Within DFT (r2SCAN), Li3CuGaAl3Ge8N16 (P1) is found to have a rigidity modulus of 104 GPa and a Young's modulus of 260 GPa.
Within DFT (r2SCAN), Mg3Be8Al6Si2N16 (#164) is found to have a rigidity modulus of 142 GPa and a Young's modulus of 341 GPa.
Within r2SCAN+U, the barium nickel iridium oxide Ba2NiIrO6 (#139) is found to have a rigidity modulus of 74 GPa and a Young's modulus of 187 GPa.
Within DFT (r2SCAN), RbGa4O(OH)3F8 (#1) is found to have a rigidity modulus of 40 GPa and a Young's modulus of 101 GPa.
the thallium titanium fluoride Tl2TiF6 (#164) was studied in DFT-PBEsol, where its rigidity modulus equals 9 GPa and its Young's modulus equals 26 GPa.
Within DFT (r2SCAN), the vanadium oxide V5O12 (#2) is found to have a rigidity modulus of 26 GPa and a Young's modulus of 66 GPa.
Within DFT (r2SCAN), the erbium copper aluminum silicide Er3Cu3AlSi2 (#36) is found to have a rigidity modulus of 63 GPa and a Young's modulus of 155 GPa.
the Ac-Pd-Au compound Ac2Pd5Au (#123) was studied in DFT (r2SCAN), where its rigidity modulus equals 41 GPa and its Young's modulus equals 110 GPa.
GdSnI8O23Cl (#1) was studied in r2SCAN+rVV10, where its rigidity modulus equals 16 GPa and its Young's modulus equals 41 GPa.
Within DFT (r2SCAN), the sodium manganese iridium arsenide NaMn3Ir2As (#129) is found to have a rigidity modulus of 61 GPa and a Young's modulus of 147 GPa.
Ni3BeSi2 (P-3m1) was studied in DFT (r2SCAN), where its rigidity modulus equals 70 GPa and its Young's modulus equals 189 GPa.
the calcium manganese molybdenum oxide Ca2MnMoO6 (#14) was studied in r2SCAN+U, where its rigidity modulus equals 69 GPa and its Young's modulus equals 179 GPa.
EuBi17Sb6Se35Br (#6) was studied in r2SCAN+rVV10, where its rigidity modulus equals 10 GPa and its Young's modulus equals 27 GPa.
Sc2TaNb20S40 (P-1) was studied in DFT (LDA), where its rigidity modulus equals 50 GPa and its Young's modulus equals 121 GPa.
Within DFT (r2SCAN), Sc5Hf5C2N8 (#166) is found to have a rigidity modulus of 187 GPa and a Young's modulus of 444 GPa.
Within r2SCAN+U+rVV10, copper selenate (CuSeO4) (#2) is found to have a rigidity modulus of 27 GPa and a Young's modulus of 68 GPa.
lanthanum oxynitrate (LaO(NO3)) (#54) was studied in DFT (r2SCAN), where its rigidity modulus equals 30 GPa and its Young's modulus equals 76 GPa.
Within r2SCAN+rVV10, cadmium cyanamide (CdCN2) (#166) is found to have a rigidity modulus of 21 GPa and a Young's modulus of 59 GPa.
the manganese niobium oxide MnNb17O18 (#47) was studied in DFT (r2SCAN), where its rigidity modulus equals 146 GPa and its Young's modulus equals 365 GPa.
Within r2SCAN+rVV10, cadmium hydroxyfluoride (Cd(OH)F) (#164) is found to have a rigidity modulus of 21 GPa and a Young's modulus of 56 GPa.
Within DFT (r2SCAN), zavaritskite (bismuth oxyfluoride) (#129) is found to have a rigidity modulus of 33 GPa and a Young's modulus of 89 GPa.
Ba2GeSi (#38) was studied in r2SCAN+rVV10, where its rigidity modulus equals 20 GPa and its Young's modulus equals 51 GPa.
Within DFT (r2SCAN), BaSc2OsGe (P4/nmm) is found to have a rigidity modulus of 33 GPa and a Young's modulus of 83 GPa.
Within DFT (r2SCAN), the barium strontium oxide Ba6SrO7 (#148) is found to have a rigidity modulus of 39 GPa and a Young's modulus of 100 GPa.